Simulation summary

r²SCAN run on SrO (Imm2) (remark: the magnetic order is undecided) finished: net moment = 0.0 μB/atom
r²SCAN run on Mo2Be10C7 (R-3m) finished: net moment = 0.0 μB/atom
GGA-PBE run on OsAl3 (P42/mnm) finished: net moment = 0.0 μB/atom
GGA-PBE run on Cs2TiSe3 (C2/m) finished: net moment = 0.0 μB/atom
r2SCANh run on Li3TlO2 (P4/nmm) finished: net moment = 0.0 μB/atom
GGA-PBE run on MnCoAs (P4/nmm) finished: net moment = 0.0 μB/atom
r²SCAN run on Rb2Mn5O8 (C2) (remark: the magnetic order is undecided) finished: net moment = 0.0 μB/atom
r²SCAN run on ordered MgTe0.5Se0.5 (R-3m) finished: net moment = 0.0 μB/atom
GGA-PBE run on TmScS3 (Pnma) (remark: 4f moments left out) finished: net moment = 0.0 μB/atom
r²SCAN run on Mg2FeOsO6 (R3) finished: net moment = 0.2 μB/atom
r2SCAN+rVV10 run on Rb2NiO3 (Cmcm) finished: net moment = 0.0 μB/atom
r²SCAN run on CaSc2F8 (C2/m) finished: net moment = 0.0 μB/atom
r²SCAN run on SrBeSi (P-6m2) finished: net moment = 0.0 μB/atom
r2SCAN+D4 run on AlN4Cl3 (C2/c) finished: net moment = 0.0 μB/atom
r2SCAN+rVV10 run on NaIn5Se8 (F-43m) finished: net moment = 0.0 μB/atom
r²SCAN run on Pr2Lu3Au4 (P63/mcm) (remark: 4f moments left out) finished: net moment = 0.0 μB/atom